orthorhombic ordered SnS$_{0.2}$Te$_{0.8}$ in Imm2, orthorhombic was studied in DFT (r2SCAN), where its ΔE$_f$ equals -0.27 eV atom⁻¹. Within DFT (r2SCAN), trigonal GaGeTe$_3$ in P$\bar{3}$1m, trigonal (remark: doubtful: it includes the strain energy of another functional's geometry) is found to have a ΔE$_f$ of -0.16 eV atom⁻¹.